Relaxed structures from a DFT study of interstitial Na at the C core of the Frank partial of vacancy type in SiC (P63mc)

They can include metastable forms and reference structures, such as a clean host or a free molecule. Learned potentials proposed many of the starting structures, and made any amorphous part.

The defect in the dipole's cell (C360NaSi360, charge +2, net moment 1 μB), relaxed in r2SCAN:
721
Lattice="15.9459 -19.0004 0.0069 16.0182 19.0004 0.1043 0 0 12.3107" pbc="T T T"
C 15.938 -9.075 0.034
Si 14.182 -8.373 0.028
Si 19.471 -8.428 0.048
C 10.751 -3.781 0.029
C 9.033 3.001 0.044
C 7.122 7.683 0.044
C 14.201 -6.493 0.052
C 19.481 -6.543 0.069
Si 15.989 -5.933 0.066
Si 21.237 -5.861 0.071
C 16.039 -4.062 0.096
C 21.256 -3.997 0.09
Si 12.589 -3.352 0.08
Si 17.806 -3.439 0.102
C 17.891 -1.567 0.137
C 12.8 -1.526 0.117
Si 16.158 -0.939 0.139
Si 21.365 -0.913 0.143
Si 11.13 -0.849 0.145
C 14.307 3.413 0.125
C 19.494 3.421 0.142
Si 10.782 3.816 0.096
Si 21.251 3.988 0.14
Si 16.047 4.061 0.128
C 10.708 5.649 0.084
C 21.277 5.85 0.105
C 16.017 5.933 0.107
Si 12.476 6.402 0.094
Si 17.777 6.572 0.107
C 12.474 8.271 0.082
C 17.77 8.464 0.089
Si 10.664 8.699 0.068
Si 15.995 9.082 0.085
C 11.179 0.943 0.185
C 16.156 0.927 0.16
Si 14.435 1.553 0.152
Si 19.545 1.55 0.206
C 21.279 0.916 0.293
Si 9.411 1.242 0.302
C 25.259 0.462 1.347
Na 8.494 -0.948 1.407
C 4.497 -0.34 1.43
Si 0.771 0.327 1.45
Si 6.291 0.383 1.396
C 16.777 -16.752 1.489
C 18.616 -14.197 1.531
C 13.232 -14.039 1.511
Si 15.029 -13.489 1.524
C 15.043 -11.572 1.549
C 9.731 -11.103 1.527
Si 13.288 -10.83 1.543
C 7.946 -8.393 1.515
Si 11.522 -8.167 1.547
C 6.174 -5.664 1.5
Si 7.984 -5.242 1.501
C 8.037 -3.255 1.484
C 2.627 -2.896 1.473
Si 4.447 -2.304 1.459
Si 24.231 -1.102 1.537
Si 27.183 0.531 1.486
C 6.348 2.352 1.504
Si 2.652 2.886 1.491
Si 20.4 -13.506 1.551
C 20.402 -11.581 1.572
Si 18.606 -10.992 1.565
C 18.599 -9.094 1.582
C 13.27 -8.938 1.561
C 23.923 -8.736 1.595
Si 16.831 -8.458 1.579
Si 22.116 -8.297 1.593
C 16.847 -6.568 1.603
C 22.118 -6.432 1.607
C 11.528 -6.287 1.566
Si 18.613 -5.936 1.612
Si 13.348 -5.842 1.595
Si 23.865 -5.706 1.598
C 18.651 -4.064 1.637
C 13.406 -3.986 1.635
C 23.845 -3.887 1.595
Si 15.2 -3.424 1.642
Si 20.403 -3.403 1.637
Si 9.966 -3.176 1.606
Si 25.498 -2.974 1.591
C 29.107 -2.932 1.572
C 30.885 -0.305 1.553
C 27.363 2.52 1.571
Si 29.183 3.026 1.587
Si 8.045 3.418 1.562
Si 23.877 3.798 1.578
C 8.016 5.286 1.581
C 23.933 5.645 1.592
C 13.382 5.855 1.638
C 18.643 5.931 1.65
Si 25.754 5.998 1.609
Si 9.783 6.137 1.613
Si 15.137 6.545 1.642
Si 20.417 6.505 1.641
C 9.797 8.006 1.608
Si 7.979 8.393 1.592
C 15.127 8.428 1.626
C 20.418 8.389 1.625
Si 23.995 8.712 1.617
Si 13.335 8.954 1.619
Si 18.655 9.073 1.625
C 13.32 10.849 1.603
C 18.639 10.973 1.612
Si 11.511 11.307 1.596
Si 22.206 11.405 1.615
Si 16.855 11.633 1.607
C 11.495 13.219 1.587
C 16.839 13.558 1.592
Si 13.213 14.091 1.583
Si 18.631 14.17 1.592
Si 14.963 16.756 1.567
C 15.306 -1.561 1.684
C 10.493 -1.467 1.718
C 20.499 -1.543 1.677
Si 13.589 -0.926 1.698
Si 18.744 -0.938 1.683
C 13.638 0.918 1.705
C 18.704 0.927 1.737
Si 11.943 1.532 1.709
Si 16.972 1.561 1.709
C 11.702 3.341 1.655
C 16.9 3.438 1.674
C 22.093 3.359 1.684
Si 13.437 4.009 1.66
Si 18.647 4.055 1.677
Si 22.17 1.514 1.871
Si 9.363 1.244 2.742
Si 24.479 1.275 2.833
C 14.036 -16.693 3.018
Si 15.864 -16.096 3.031
C 8.836 -5.966 3.05
Si 5.292 -4.99 3.038
C 5.305 -3.027 3.021
C 1.689 -0.327 2.986
C 28.056 -0.27 3.048
Si 3.505 0.313 2.979
C 3.572 2.24 3.029
C 15.911 -14.173 3.059
Si 17.707 -13.552 3.073
Si 12.381 -13.302 3.054
C 17.717 -11.636 3.098
C 12.384 -11.388 3.078
Si 15.942 -10.971 3.093
Si 21.261 -10.874 3.12
Si 10.638 -10.58 3.07
C 15.938 -9.076 3.112
C 21.251 -8.991 3.127
C 10.603 -8.686 3.083
Si 14.182 -8.373 3.107
Si 19.473 -8.431 3.126
Si 24.798 -8.032 3.135
Si 8.848 -7.873 3.056
C 14.201 -6.493 3.132
C 19.483 -6.545 3.147
C 24.8 -6.165 3.135
Si 15.989 -5.934 3.146
Si 21.238 -5.862 3.15
Si 10.681 -5.637 3.125
Si 26.52 -5.264 3.133
Si 22.994 -3.313 3.133
C 26.493 -3.336 3.128
Si 7.118 -2.659 3.063
Si 28.154 -2.332 3.105
C 23.16 -1.418 3.108
C 7.036 -0.397 3.055
Si 29.949 0.356 3.087
Si 5.379 2.937 3.061
C 9 2.986 3.114
C 24.697 3.092 3.096
Si 26.542 3.322 3.118
C 5.378 4.883 3.088
C 26.601 5.245 3.144
Si 7.111 5.77 3.13
Si 23.075 6.324 3.143
C 7.125 7.668 3.132
Si 10.662 8.695 3.15
C 10.663 10.571 3.136
C 15.972 10.981 3.147
Si 14.172 11.556 3.14
C 14.143 13.495 3.125
C 19.514 13.495 3.137
Si 15.919 14.185 3.127
C 15.892 16.115 3.11
Si 17.705 16.746 3.11
C 16.038 -4.062 3.178
C 21.257 -3.997 3.168
C 10.738 -3.791 3.194
Si 12.571 -3.351 3.19
Si 17.804 -3.439 3.182
C 17.886 -1.566 3.219
Si 16.152 -0.937 3.226
Si 21.365 -0.913 3.222
C 11.07 0.931 3.22
C 14.299 3.411 3.209
C 19.495 3.421 3.221
Si 10.762 3.808 3.179
Si 21.251 3.988 3.218
Si 16.041 4.059 3.209
C 10.698 5.642 3.159
C 21.277 5.85 3.182
C 16.013 5.931 3.186
Si 12.471 6.397 3.172
Si 17.774 6.57 3.185
C 23.077 8.2 3.154
C 12.472 8.267 3.159
C 17.769 8.462 3.167
Si 21.321 8.947 3.161
Si 15.993 9.079 3.163
C 21.302 10.843 3.152
Si 19.53 11.571 3.15
C 12.718 -1.516 3.264
Si 11.005 -0.849 3.322
C 16.139 0.929 3.253
Si 14.41 1.552 3.254
Si 19.547 1.551 3.286
C 21.28 0.916 3.372
C 8.262 0.053 3.663
C 25.261 0.461 4.425
C 4.339 -0.38 4.534
Si 0.758 0.324 4.536
Si 6.082 0.251 4.549
C 16.77 -16.754 4.569
C 18.612 -14.198 4.611
C 13.232 -14.04 4.588
Si 15.028 -13.49 4.602
Si 20.396 -13.506 4.634
C 15.043 -11.573 4.627
C 9.731 -11.104 4.605
Si 18.605 -10.993 4.643
Si 13.288 -10.831 4.622
C 13.271 -8.939 4.64
C 7.944 -8.396 4.595
Si 11.522 -8.172 4.633
C 6.155 -5.694 4.58
Si 7.965 -5.28 4.584
C 7.984 -3.362 4.572
C 2.592 -2.92 4.552
Si 4.393 -2.336 4.563
Si 24.232 -1.102 4.614
C 30.878 -0.308 4.634
Si 27.183 0.531 4.564
C 6.294 2.277 4.602
C 27.363 2.519 4.648
Si 2.643 2.884 4.576
Si 14.958 16.753 4.646
C 20.4 -11.583 4.651
C 18.599 -9.095 4.66
C 23.925 -8.741 4.673
Si 16.832 -8.458 4.657
Si 22.118 -8.3 4.671
C 16.848 -6.569 4.681
C 22.119 -6.434 4.685
C 11.532 -6.294 4.66
Si 18.615 -5.937 4.689
Si 13.351 -5.846 4.676
Si 23.866 -5.707 4.675
C 18.652 -4.064 4.715
C 13.41 -3.993 4.72
C 23.846 -3.888 4.673
Si 15.196 -3.423 4.723
Si 20.403 -3.403 4.715
Si 9.824 -3.074 4.696
Si 25.499 -2.975 4.669
C 29.104 -2.934 4.65
Si 29.182 3.025 4.665
Si 8.03 3.292 4.67
C 11.667 3.328 4.733
Si 23.878 3.798 4.655
Si 13.414 3.994 4.74
C 8.022 5.21 4.67
C 23.933 5.645 4.67
C 13.371 5.843 4.716
C 18.642 5.931 4.728
Si 25.754 5.997 4.687
Si 9.774 6.11 4.697
Si 15.129 6.539 4.72
Si 20.417 6.505 4.719
C 9.796 7.988 4.688
Si 7.981 8.386 4.672
C 15.123 8.424 4.704
C 20.418 8.388 4.703
Si 23.994 8.711 4.696
Si 13.331 8.948 4.698
Si 18.654 9.07 4.704
C 13.319 10.845 4.681
C 18.636 10.968 4.69
Si 11.51 11.304 4.674
Si 22.196 11.392 4.696
Si 16.851 11.626 4.685
C 11.494 13.217 4.665
C 16.828 13.547 4.67
Si 13.212 14.089 4.661
Si 18.616 14.155 4.674
C 15.288 -1.555 4.763
C 20.499 -1.543 4.754
Si 13.568 -0.913 4.792
Si 18.743 -0.936 4.761
C 13.537 0.93 4.786
C 18.703 0.928 4.815
Si 11.788 1.517 4.799
Si 16.97 1.564 4.788
C 16.9 3.439 4.752
C 22.094 3.359 4.761
Si 18.647 4.055 4.755
C 9.931 -1.227 4.859
Si 22.173 1.514 4.948
C 8.547 -0.249 5.08
C 7.163 -0.645 5.82
Si 24.48 1.274 5.91
C 14.034 -16.693 6.097
Si 15.861 -16.097 6.112
C 15.909 -14.173 6.138
Si 12.38 -13.302 6.132
Si 10.637 -10.582 6.149
Si 8.85 -7.872 6.136
C 8.836 -5.968 6.128
Si 5.286 -4.983 6.115
C 5.299 -3.047 6.092
Si 7.116 -2.574 6.069
C 1.667 -0.331 6.082
C 28.054 -0.271 6.127
Si 3.475 0.305 6.085
C 3.559 2.237 6.113
Si 5.372 2.931 6.139
Si 17.705 -13.552 6.152
C 17.716 -11.636 6.176
C 12.384 -11.389 6.156
Si 15.942 -10.971 6.171
Si 21.263 -10.88 6.196
C 15.938 -9.077 6.19
C 21.254 -8.994 6.205
C 10.601 -8.69 6.162
Si 14.183 -8.374 6.185
Si 19.475 -8.433 6.204
Si 24.799 -8.034 6.212
C 14.204 -6.495 6.21
C 19.485 -6.547 6.224
C 24.801 -6.166 6.213
Si 15.991 -5.934 6.223
Si 21.239 -5.863 6.226
Si 10.668 -5.594 6.19
Si 26.52 -5.265 6.211
C 21.258 -3.998 6.244
C 10.709 -3.721 6.238
Si 22.995 -3.314 6.21
C 26.493 -3.337 6.206
Si 28.152 -2.333 6.184
C 23.162 -1.418 6.184
Si 29.946 0.355 6.169
C 8.964 2.849 6.229
C 24.697 3.092 6.174
Si 26.542 3.322 6.197
C 5.373 4.88 6.166
C 26.601 5.244 6.221
C 10.683 5.606 6.241
Si 7.114 5.75 6.202
Si 23.076 6.324 6.221
C 7.127 7.655 6.205
C 23.076 8.199 6.233
C 12.468 8.256 6.237
C 17.768 8.461 6.246
Si 10.66 8.689 6.226
Si 21.32 8.946 6.241
Si 15.991 9.077 6.241
C 10.663 10.567 6.213
C 21.299 10.837 6.235
C 15.971 10.979 6.226
Si 14.171 11.553 6.218
Si 19.528 11.57 6.229
C 14.141 13.493 6.204
C 19.509 13.488 6.214
Si 15.916 14.182 6.206
C 15.885 16.111 6.191
Si 17.694 16.742 6.196
C 16.04 -4.062 6.254
Si 17.805 -3.438 6.259
Si 12.557 -3.347 6.255
C 17.881 -1.564 6.293
C 12.68 -1.515 6.317
Si 16.145 -0.934 6.3
Si 21.368 -0.912 6.297
C 16.118 0.932 6.318
Si 14.38 1.553 6.316
C 14.292 3.411 6.281
C 19.497 3.422 6.297
Si 10.725 3.753 6.264
Si 21.252 3.989 6.295
Si 16.036 4.058 6.284
C 21.277 5.85 6.26
C 16.01 5.93 6.263
Si 12.459 6.381 6.251
Si 17.773 6.569 6.263
Si 10.971 -0.884 6.384
C 10.979 0.902 6.359
C 21.284 0.917 6.448
Si 19.551 1.552 6.36
Si 9.158 1.011 6.47
Si 6.313 0.22 7.467
C 25.26 0.461 7.503
C 7.989 -3.337 7.61
C 2.608 -2.909 7.629
Si 4.426 -2.321 7.62
C 4.463 -0.365 7.56
Si 0.754 0.324 7.621
Si 27.182 0.531 7.643
C 16.769 -16.753 7.65
C 18.61 -14.197 7.689
C 13.231 -14.04 7.667
Si 15.027 -13.489 7.68
Si 20.396 -13.506 7.709
C 15.042 -11.572 7.705
C 20.399 -11.583 7.728
C 9.73 -11.106 7.683
Si 18.605 -10.992 7.72
Si 13.286 -10.828 7.699
C 18.6 -9.095 7.737
C 13.268 -8.935 7.716
C 23.925 -8.742 7.748
Si 16.833 -8.459 7.734
C 7.944 -8.395 7.673
Si 22.119 -8.3 7.748
Si 11.518 -8.159 7.705
C 11.525 -6.272 7.724
Si 13.348 -5.84 7.749
C 6.159 -5.687 7.654
Si 7.966 -5.248 7.65
Si 25.499 -2.975 7.747
C 29.103 -2.934 7.729
Si 24.232 -1.102 7.692
C 30.875 -0.307 7.717
C 6.334 2.281 7.653
C 27.363 2.519 7.727
Si 2.643 2.886 7.655
Si 29.182 3.025 7.744
Si 23.878 3.798 7.733
C 8.027 5.217 7.75
C 23.933 5.644 7.748
Si 7.982 8.384 7.744
C 11.494 13.216 7.743
C 16.832 13.552 7.748
Si 13.212 14.089 7.739
Si 18.624 14.163 7.75
Si 14.956 16.753 7.727
C 16.851 -6.57 7.757
C 22.12 -6.434 7.762
Si 18.617 -5.937 7.765
Si 23.866 -5.706 7.753
C 18.656 -4.065 7.789
C 13.403 -3.987 7.787
C 23.846 -3.888 7.75
Si 15.193 -3.421 7.795
Si 20.405 -3.403 7.79
Si 9.813 -3.025 7.779
C 15.279 -1.554 7.831
C 20.502 -1.543 7.828
Si 18.748 -0.936 7.832
Si 8.025 3.31 7.759
C 11.671 3.316 7.809
C 16.901 3.44 7.823
C 22.094 3.359 7.839
Si 13.412 3.993 7.813
Si 18.648 4.056 7.83
C 13.37 5.842 7.793
C 18.643 5.931 7.805
Si 25.753 5.996 7.764
Si 9.776 6.107 7.775
Si 15.128 6.538 7.797
Si 20.417 6.505 7.797
C 9.797 7.986 7.765
C 15.123 8.423 7.782
C 20.417 8.387 7.783
Si 23.994 8.712 7.774
Si 13.33 8.946 7.774
Si 18.654 9.071 7.783
C 13.319 10.843 7.759
C 18.638 10.97 7.771
Si 11.51 11.304 7.751
Si 22.199 11.4 7.772
Si 16.853 11.629 7.763
Si 13.553 -0.917 7.851
C 13.548 0.926 7.857
C 18.704 0.928 7.883
Si 11.803 1.502 7.889
Si 16.971 1.565 7.851
C 9.942 -1.186 7.954
Si 22.173 1.514 8.026
C 8.758 -0.076 8.191
C 7.292 -0.561 8.821
Si 24.479 1.275 8.988
Si 7.173 -2.518 9.096
C 1.708 -0.324 9.146
Si 3.547 0.31 9.126
C 14.034 -16.692 9.177
Si 15.862 -16.095 9.191
C 15.909 -14.172 9.216
Si 17.705 -13.551 9.229
Si 12.38 -13.301 9.209
C 12.384 -11.388 9.234
Si 15.942 -10.97 9.248
Si 10.637 -10.58 9.223
C 10.6 -8.688 9.234
Si 8.851 -7.863 9.21
C 8.837 -5.959 9.198
Si 5.306 -4.958 9.186
C 5.34 -3.007 9.161
C 28.055 -0.27 9.207
Si 29.947 0.356 9.249
C 3.579 2.24 9.183
Si 5.392 2.922 9.199
C 5.379 4.879 9.235
C 17.716 -11.635 9.253
Si 21.261 -10.873 9.271
C 15.938 -9.076 9.266
C 21.252 -8.99 9.283
Si 14.183 -8.373 9.259
Si 19.473 -8.431 9.281
Si 24.799 -8.032 9.289
C 14.205 -6.495 9.281
C 19.484 -6.545 9.302
C 24.8 -6.164 9.291
Si 15.992 -5.934 9.296
Si 21.238 -5.862 9.304
Si 10.668 -5.583 9.261
Si 26.52 -5.264 9.288
C 16.043 -4.064 9.323
C 21.257 -3.997 9.322
C 10.713 -3.708 9.309
Si 17.808 -3.439 9.331
Si 12.561 -3.342 9.329
Si 22.995 -3.313 9.288
C 26.493 -3.336 9.284
Si 28.153 -2.332 9.263
C 23.161 -1.418 9.262
C 8.993 2.879 9.316
C 24.697 3.092 9.252
Si 26.541 3.322 9.275
Si 10.743 3.764 9.342
C 26.6 5.244 9.3
C 10.691 5.615 9.319
Si 7.11 5.769 9.272
C 16.014 5.932 9.339
C 21.277 5.85 9.338
Si 23.075 6.325 9.299
Si 12.464 6.386 9.328
Si 17.775 6.571 9.339
C 7.124 7.668 9.277
C 23.077 8.201 9.311
C 12.47 8.26 9.316
C 17.769 8.463 9.324
Si 10.662 8.693 9.302
Si 21.321 8.949 9.319
Si 15.993 9.08 9.318
C 10.664 10.57 9.29
C 21.302 10.842 9.312
C 15.973 10.982 9.304
Si 14.173 11.556 9.295
Si 19.535 11.58 9.306
C 14.144 13.496 9.281
C 19.524 13.504 9.291
Si 15.921 14.187 9.283
C 15.895 16.117 9.268
Si 17.711 16.75 9.268
C 17.893 -1.566 9.362
C 12.699 -1.512 9.395
Si 16.161 -0.935 9.36
Si 21.367 -0.913 9.375
C 16.141 0.93 9.383
Si 14.413 1.557 9.376
Si 19.548 1.551 9.435
C 14.303 3.414 9.351
C 19.496 3.422 9.374
Si 21.252 3.989 9.372
Si 16.043 4.061 9.357
Si 10.99 -0.87 9.454
C 11.051 0.92 9.476
C 21.282 0.916 9.524
Si 9.238 1.051 9.602
Si 6.351 0.269 10.516
C 4.499 -0.349 10.632
C 25.259 0.462 10.581
C 16.778 -16.751 10.725
C 13.231 -14.039 10.744
C 7.946 -8.389 10.749
C 6.166 -5.676 10.731
Si 7.973 -5.242 10.718
C 8.005 -3.327 10.672
C 2.623 -2.899 10.703
Si 4.443 -2.303 10.682
Si 0.78 0.327 10.689
Si 27.181 0.532 10.72
C 6.357 2.31 10.731
Si 2.654 2.885 10.725
C 18.615 -14.197 10.764
Si 15.028 -13.488 10.757
Si 20.398 -13.504 10.78
C 15.043 -11.572 10.782
C 20.4 -11.58 10.803
C 9.731 -11.103 10.76
Si 18.605 -10.991 10.797
Si 13.287 -10.829 10.776
C 18.599 -9.094 10.815
C 13.271 -8.938 10.792
C 23.924 -8.735 10.825
Si 16.831 -8.457 10.811
Si 22.117 -8.297 10.826
Si 11.521 -8.168 10.774
C 16.848 -6.568 10.835
C 22.118 -6.432 10.84
C 11.534 -6.291 10.784
Si 18.614 -5.935 10.843
Si 13.353 -5.846 10.82
Si 23.866 -5.706 10.83
C 23.845 -3.887 10.828
Si 25.498 -2.974 10.825
C 29.107 -2.931 10.807
Si 24.231 -1.102 10.77
C 30.889 -0.305 10.791
C 27.363 2.52 10.805
Si 29.181 3.026 10.822
Si 8.044 3.367 10.814
Si 23.877 3.798 10.811
C 8.021 5.258 10.819
C 23.933 5.645 10.826
Si 25.753 5.998 10.842
Si 9.78 6.125 10.847
C 9.797 7.999 10.841
Si 7.98 8.393 10.819
C 13.32 10.848 10.835
C 18.641 10.975 10.847
Si 11.511 11.307 10.828
Si 22.202 11.407 10.848
Si 16.856 11.633 10.84
C 11.495 13.219 10.82
C 16.839 13.557 10.825
Si 13.214 14.092 10.816
Si 18.633 14.171 10.825
Si 14.964 16.757 10.803
C 18.652 -4.063 10.867
C 13.419 -3.995 10.852
Si 15.206 -3.424 10.865
Si 20.403 -3.403 10.869
Si 9.831 -3.022 10.857
C 15.324 -1.56 10.895
C 20.5 -1.543 10.907
Si 13.618 -0.913 10.896
Si 18.745 -0.938 10.911
C 13.624 0.93 10.921
Si 11.908 1.536 10.942
Si 16.976 1.562 10.929
C 11.705 3.343 10.882
C 16.901 3.439 10.902
C 22.092 3.359 10.917
Si 13.437 4.007 10.888
Si 18.648 4.055 10.908
C 13.383 5.853 10.871
C 18.644 5.931 10.882
Si 15.136 6.545 10.874
Si 20.418 6.506 10.875
C 15.127 8.428 10.86
C 20.418 8.39 10.86
Si 23.995 8.716 10.851
Si 13.334 8.952 10.851
Si 18.656 9.075 10.859
C 18.707 0.927 10.962
C 9.965 -1.172 11.053
Si 22.17 1.514 11.104
C 8.794 -0.044 11.355
C 7.296 -0.539 11.889
Si 7.144 -2.541 12.128
Si 24.478 1.275 12.066
C 5.333 -3.006 12.238
C 1.724 -0.321 12.223
Si 3.565 0.318 12.198
C 14.037 -16.691 12.252
Si 15.865 -16.095 12.265
C 15.912 -14.172 12.292
Si 17.708 -13.551 12.305
Si 12.38 -13.301 12.287
C 17.718 -11.635 12.331
C 12.384 -11.387 12.311
Si 15.942 -10.97 12.326
Si 21.258 -10.868 12.349
Si 10.637 -10.578 12.301
C 10.602 -8.683 12.312
Si 8.848 -7.863 12.29
C 8.837 -5.95 12.278
Si 10.685 -5.625 12.317
Si 5.305 -4.96 12.261
Si 28.154 -2.331 12.339
C 23.16 -1.418 12.34
C 28.057 -0.269 12.282
Si 29.951 0.357 12.321
C 3.588 2.246 12.259
Si 5.393 2.943 12.264
C 24.697 3.093 12.329
C 5.381 4.891 12.311
Si 7.105 5.792 12.344
C 15.902 16.12 12.345
Si 17.721 16.754 12.342
C 21.249 -8.986 12.36
Si 24.798 -8.031 12.367
C 24.8 -6.163 12.368
Si 26.52 -5.263 12.366
Si 22.994 -3.313 12.366
C 26.493 -3.335 12.361
Si 26.541 3.323 12.352
C 26.6 5.245 12.377
Si 23.075 6.325 12.376
C 23.077 8.202 12.387
Si 21.322 8.951 12.396
C 10.664 10.574 12.367
C 21.304 10.848 12.389
C 15.974 10.985 12.38
Si 14.174 11.558 12.372
Si 19.535 11.581 12.383
C 14.146 13.498 12.358
C 19.526 13.505 12.37
Si 15.924 14.19 12.359
